DFT results

[PBEsol] Ti2Ta [Fd-3m]: cell volume per atom = 16.8 Å³/atom
[PBEsol] MgMnSe2 [P-4m2], +2% biaxial strain in the (001) plane: lattice parameter a = 4.249 angstrom, c lattice constant = 5.645 angstrom, density = 3.865 g cm⁻³, average nearest-neighbor distance = 2.537 angstrom, d_min(Mn–first shell) = 2.523 angstrom, longest center-to-vertex distance in the Mn coordination polyhedron = 2.523 angstrom
[HSE06] Na2BaGeSSe3 [Cm], -1% biaxial strain in the (001) plane: lattice parameter a = 7.989 angstrom, unit-cell edge length b = 10.69 angstrom, c lattice constant = 6.445 angstrom, density = 3.994 g cm⁻³, average nearest-neighbor distance = 2.518 angstrom, d_min(Se–first shell) = 2.357 angstrom
[HLE17] Co2WNb3Ge3 [Amm2]: electronic density of states near the Fermi level (within about 0.2 eV) = 0.554 states/eV per atom, degree of spin polarisation around EF = 10.49 %, largest atomic spin magnetic moment = 0.713 μB
[PET-OMAD-S (machine-learned potential)] Ruddlesden-Popper SnBa2O4, +2% uniaxial strain along [110], other dimensions held: strain energy per atom = 3.456 meV atom⁻¹, longitudinal stress in uniaxial tension (+) or compression (−) = 3.304 GPa
[rVV10] C2Cl4N3P [Cmcm], -3% uniaxial strain along [001]: calculated E_gap = 3.46 eV
[MACE-MPA-0 (machine-learned potential)] Sc2Rh4Au2B [I4/mmm]: cell volume per atom = 15.1 Å³/atom
[PBEsol] BiZr5 [Cmmm]: wavenumber of the lowest-lying optical phonon at the Brillouin zone centre (negative if imaginary) = 63.38 1/cm
[LDA] HfFe4Zn2Ge [P4/mmm]: net magnetization = 0.56 Bohr magnetons per atom
[PET-MAD-S 1.6 (machine-learned potential)] Hf4CN3 [Cmmm]: E_f = -1.77 eV/atom
[HSE06] CrSnInCl6 [P3], +1.5% shear strain between [1-100] and [11-20]: net magnetization = 0.33 Bohr magnetons per atom
[PBEsol0] PbGe3Te4 [R3m]: threshold energy for strong absorption (10 per micrometer) = 1.902 eV, optical reflectivity at a wavelength of 589 nm = 50.94 %, 589 nm refractive index = 5.749, imaginary part of the refractive index at 589 nm = 1.151, 193 nm refractive index = 1.131, imaginary part of the refractive index at 193 nm = 2.398
[PBEsol] ScCuGe [P63/mmc] (remark: doubtful): electronic density of states near the Fermi level (within about 0.2 eV) = 0.430 states/eV per atom
[PBEsol] Y2Ni2Ga3 [C2/m], +3% shear strain between [010] and [001]: electronic density of states near the Fermi level (within about 0.2 eV) = 0.707 states/eV per atom, strain energy per atom = 3.594 meV atom⁻¹, σ_shear = 2.279 GPa
[MS-PBEl] AgAuTa2 [Pmma] (remark: doubtful: it includes the strain energy of another functional's geometry): E_f = 0.05 eV/atom
[r2SCAN] Rh2CuGe [Fm-3m]: calculated E_gap = 0.00 eV